DFT results

| compound | system | functional | remark | result |
|---|---|---|---|---|
| atomic Si adsorbed on Ir(211) | - | rev-vdW-DF2 | - | shortest Si–Ir bond length between adsorbate and surface 2.42 Å |
| amorphous Si3N4 with 4.3 NH2 and 4.3 NH per nm² | reaction C5HF6O2* + H2O → Hhfac + OH* at a full inhibitor layer of hexafluoroacetylacetone (enol) (bound by Hhfac + NH2* → C5HO2F6* + NH3; 1.7 per nm²), 1.16 nm² cell, gas at 10 Pa | transition-state theory on ωB97M-V//r2SCAN+rVV10 | r2SCAN+rVV10 missed its lab check on layers' densities and losses; its edge-sharing tetrahedra may be unusually reactive; one patch of a glass that a learned potential made; the slab has a lower form | Arrhenius activation energy of the reaction from the adsorbed state at 250 °C 1.27 eV; log k (base 10, k in s⁻¹) for the surface reaction from the adsorbed state at 250 °C -1.7; lg(k_rev/s⁻¹), T = 250 °C -3.4; Arrhenius desorption energy E_des of the gaseous product, T = 250 °C 0.85 eV; log10 k_des (k_des in s⁻¹) for the gaseous product at 250 °C 9.1; log10 of the reaction probability per surface collision at 250 °C -14.9 |